Simulation summary

formula; system; functional; remark; O 1s BE shift (initial state only) vs. mean O BE of the defect-free film [eV]; initial-state chemical shift of the O 1s XPS binding energy from the same atom's defect-free value [eV]
amorphous ternary oxide containing indium and gallium in a mole ratio of 1 to 2; "O atom (bonded to 1 In and 2 Ga; 3.84 Å from the defect) at an O vacancy holding one H (charge -1; as H on metal; the missing O was bonded to 1 In and 2 Ga; nearest metals Ga at 1.5 Å, In at 1.6 Å, Ga at 2.3 Å, Ga at 3.3 Å and In at 3.4 Å)"; r²SCAN; "not checked against measurements; a learned potential made the glass; metals trap two of the electrons, and in HSE06 such forms are almost never as stable as charge +1; without the cell's charged background, about 0.2 eV higher per unit of positive charge; with the core hole its sign may differ"; 0.54; -0.02